First-principles data

The initial uptake of PCl3 with no inhibitor on clean silicon (100) with p(2×2) buckled dimers versus amorphous HfO2 with OH groups at a density of 6.7 nm⁻² (precursor at 10 Pa) was studied in transition-state theory on optB88-vdW//r²SCAN+rVV10 (no better than guessing on published processes) (remark: r2SCAN+rVV10 missed its lab check on sticking probabilities; first steps on ideal surfaces, not a film's selectivity; one patch of a glass that a learned potential made; this approach missed its lab check on selectivity; uptake on bare Si may be too high), where its log10 S at 600 °C (S being the uptake rate on bare Si divided by that on HfO2) equals 3.9.